Calculated properties

According to HSE, R-niobium pentoxide (+2.4% strain applied along the [001] axis) has an a of 12.75 Å, a unit cell dimension b of 3.806 Å, a c of 4.062 Å, a volumetric mass density of 4.477 g/cm³, a nearest-neighbor distance averaged over all atoms of 1.837 Å and a shortest Nb–neighbor distance in the first coordination shell of 1.749 Å. In the lab, unstrained Nb2O5 (phase not stated) shows a density of 4.5 g/cm³.
At the GGA-PBEsol level, SnZn2GeO6 (space group R3) shows a m_h* (harmonic average over directions) of 2.662 m0.
According to HSE, the Ti-Al-Pt compound Ti2Al3Pt3 (space group R-3m) (remark: doubtful: the average over energy may be far from the value at the Fermi level itself, and can even change the other way) has a near-Fermi-level density of states (DOS, window half-width ≈ 0.4 eV) of 0.479 states/eV per atom.
At the HSE level, Ag3AuZn2O8 (space group P-1) (on the lattice of Ag3AuCd2O8) shows a nearest-neighbor distance averaged over all atoms of 2.028 Å and an average Zn-site bond length (8 nearest neighbors) of 2.463 Å.
At the HSE level, GaAlP2Te4Se4 (space group P1) (-0.5% strain applied along the [100] axis) shows a calculated band gap E_g of 1.45 eV.
According to GGA-PBEsol, V3IrNi3Si5 (space group R3m) has an E_f of -0.33 eV atom⁻¹.
According to MACE-MPA-0 (machine-learned potential), the Fe-Pt-Ni compound Fe2Pt2Ni5 (space group C2/m) has a bulk elastic modulus of 199 GPa.
According to WC, rubidium nickel fluoride (Rb2NiF5) (space group P4/mmm) (spin-paired calculation) has a near-Fermi-level density of states (DOS, window half-width ≈ 0.4 eV) of 0.268 states/eV per atom.
At the GGA-PBEsol level, GaAl7P2As6 (space group Pm) shows an E_f of -0.44 eV atom⁻¹.
According to mBEEF, barium silver copper germanide (Ba2Ag4CuGe3) (space group P-4m2) has a reflectivity R(λ = 589 nm) of 54.16 %, a n at 589 nm of 2.243, a k at 589 nm of 3.009, a n at 193 nm of 1.164 and a k at 193 nm of 1.739.
According to GGA-PBEsol, ScSrBaSbO6 (space group R3) (remark: doubtful) has a m_h* (harmonic average over directions) of 2.152 m0.
At the N12 level, the Sr-Ca-Ag compound SrCa4Ag5 (space group P4/mmm) shows an E_f of -0.16 eV atom⁻¹.
According to GGA-PBEsol, SnPb3 (space group Pmmn) has an E_f of 0.25 eV atom⁻¹.
According to HSE, ScInGa2Se6 (space group Imm2) (remark: doubtful: the gap is so narrow that the bands may be inverted) has a m_h* (harmonic average over directions) of 0.148 m0.
According to r²SCAN, the Cu-Al compound Cu2Al5 (space group I4/mmm) (ε_biax = -2.25% in the (100) plane, all other strains zero) has a nearest-neighbor distance averaged over all atoms of 2.600 Å, a shortest Cu–neighbor distance in the first coordination shell of 2.504 Å and a first-shell Cu bond distance (max.) of 2.787 Å.
According to rSCAN, the Ru-Co-Ni compound RuCo2Ni (space group Cm) (remark: doubtful: it includes the strain energy of another functional's geometry) has an E_f of 0.15 eV atom⁻¹.